First-principles data

HSE06 gives C on Si's site with added F near the interface of nitrided SiO2 on the polar faces of 4H-SiC (4H-SiC (0001) Si-face/SiO2 after nitridation, interface 1, 5.8 Å into the 4H-SiC) (remark: one site in one model; shallow levels aren't counted) a lowest-formation-energy charge state with the Fermi level at the valence band edge of 4H-SiC of 1 e and a stable defect charge in the n-type limit (EF = E_CBM) of 4H-SiC of -1 e.